DFT results

At the r2SCAN+rVV10 level, monoclinic C5H3CoN8NaO2 in C2/c, No. 15 shows an exfoliation energy of 15.8 meV/Å², an exfoliation energy of 13 meV/atom, a layer ionisation energy of 5.21 eV and a layer electron affinity of 3.74 eV.
According to PBE0, a defect pair of N on the O site and F on the O site (N_{O}–F_{O}) in baddeleyite-type hafnium dioxide (remark: F_O–N_O(+6) may not be converged) has a transition level above valence band (+6/+5) of 0.69 eV.